First-principles data

Formula, Space group, Case, Method, Remark, Result
Sr2PtPd3, R-3m, -, hybrid DFT (HSE06), -, D(E) averaged from about 0.2 eV below to about 0.2 eV above EF 0.301 states/eV per atom; arithmetic mean of the Voigt and Reuss shear moduli 37.85 GPa; Young's modulus (Voigt–Reuss–Hill average) 99.94 GPa; elastic stiffness constant C11 144.5 GPa; elastic stiffness constant C12 66.05 GPa; elastic stiffness constant C13 62.87 GPa
MgCd2CuO4, R3m, -, hybrid DFT (HSE06), doubtful, computed E_gap 0.83 eV
AlB4N5, I-4m2, -, DFT (r2SCAN), -, cell volume per atom 6.7 Å³/atom
InAlSe3, R3c, -, DFT-PBEsol, -, computed smallest direct gap 0.343 eV
Be2Si2P3Bi, C2, -, DFT-PBEsol, -, Debye characteristic temperature from elastic data 459.8 K
ordered Sn0.6Si0.3Ge0.1, R3m, at 1.5 GPa, hybrid DFT (HSE06), -, computed E_gap 0.23 eV
MgBe2SeS2, Cc, -, hybrid DFT (HSE06), -, computed E_gap 3.76 eV
Ag2SnSeSTe, Cc, -, GW (G0W0 from r2SCAN), -, computed E_gap 0.72 eV